interstitial H in amorphous In-Sn-Zn oxide (In:Sn:Zn = 1:1:1) | HSE06 (remark: a learned potential made the glass; not checked against measurements; only 5 of 18 sites gave a value; a larger cell would probably lower r2SCAN's barrier at some sites) | site-to-site standard deviation of the minimum single-hop barrier from metal-bound H to a hydroxyl, q = -1 0.27 eV
oxygen vacancy in amorphous In–Ga–Mg–O (In:Ga:Mg = 1:1:1) | HISS (remark: a learned potential made the glass; not checked against measurements; in r2SCAN it would probably ionise first at most sites; a larger cell would probably lower r2SCAN's barrier at most sites) | standard deviation over sites of the lowest single-hop vacancy migration barrier, charge 0 0.48 eV
substitutional fluorine impurity (F_O) in amorphous In-Ga-Zn-O of composition In:Ga:Zn = 1:1:4 | HISS (remark: a learned potential made the glass; not checked against measurements; a lower hop is often missed; one hop doesn't show how mobile it is) | site-to-site σ of the lowest single-hop barrier, F moving in charge state +1 0.73 eV